DFT results

glassy Y2Si2O7, one Ne atom, guest in the most stable position of one cell, its centre 2.56 Å from the nearest atom of the empty glass, nearest guest–host pair Ne–O at 2.60 Å by r²SCAN on r²SCAN+rVV10 geometries (remark: not checked against measurements; a learned potential made the glass) → E(host + dissolved gas) − E(host) − E(free gas) 0.11 eV
TiAl3 (titanium trialuminide) (I4/mmm), rhenium substituting for titanium (Re_Ti) by optB86b-vdW on r²SCAN geometries (remark: not checked against measurements) → heat of solution of rhenium (references: bulk Re and bulk Ti) 0.58 eV
an extra Ge atom in organosilicate glass (SiCOH) with one methyl group to three Si, charge +1, Fermi level at mid-gap, mean over cells' lowest sites by r²SCAN+rVV10 on r²SCAN geometries (remark: not checked against measurements; the glass is a bond-switching model) → heat of solution relative to bulk Ge 3.09 eV, solution energy referenced to the isolated Ge atom -0.97 eV
extra Ir atom in phosphosilicate glass with one P to eight Si, in charge state -1, E_F = (E_VBM + E_CBM)/2, averaged over the most favourable site per cell by r2SCAN (remark: not checked against measurements; the glass is a bond-switching model) → heat of solution relative to bulk Ir 5.28 eV, solution energy referenced to the isolated Ir atom -1.83 eV
V2AlC (vanadium aluminium carbide) (P63/mmc), boron trapped by the vanadium vacancy, 3 C around B, vacancy creation plus B insertion, α-boron and elemental V reservoirs by r²SCAN+rVV10 on rescaled r²SCAN geometries (remark: not checked against measurements) → solution energy E_sol excluding zero-point energy 3.79 eV
IrAl (Pm-3m), iodine trapped by the aluminum vacancy, I with 8 Ir and 6 Al neighbors, incl. vacancy formation, μ_I from HI with H2 released, μ_Al from pure Al by PBEsol on rescaled r²SCAN geometries (remark: not checked against measurements; the real crystal is probably full of vacancies, unlike this ideal one) → solution energy E_sol excluding zero-point energy 7.33 eV, heat of solution with the ZPE correction calculated in r2SCAN 7.35 eV
Co atom inserted into amorphous TeO2, in charge state +3, E_F = (E_VBM + E_CBM)/2, averaged over the most favourable site per cell by r²SCAN+rVV10 on r²SCAN geometries (remark: not checked against measurements; a learned potential made the glass) → heat of solution relative to bulk Co 0.53 eV, solution energy referenced to the isolated Co atom -4.37 eV
TaN (tantalum(III) nitride) (P-62m), osmium substituting for tantalum (Os_Ta), lowest-energy inequivalent site, rich limits bounded by the elemental phases or spontaneous vacancy formation, competing compounds not considered by optB86b-vdW on r²SCAN geometries (remark: not checked against measurements; may not be converged with the cell's size) → Os impurity formation energy in the Ta-rich limit, referenced to bulk Os 3.97 eV, Os impurity formation energy in the N-rich limit, referenced to bulk Os 1.29 eV